ωB97M-V//ωB97X-D3(BJ) predicts that gaseous MoHCl2 (name: dichlorohydridomolybdenum) has a Mo 4d AO contribution to the ionized MO (vertical ionization) of 69 %, a Cl 3p AO contribution to the ionized MO (vertical ionization) of 28 % and an RMS radius of the orbital vacated by vertical ionization of 1.6 Å.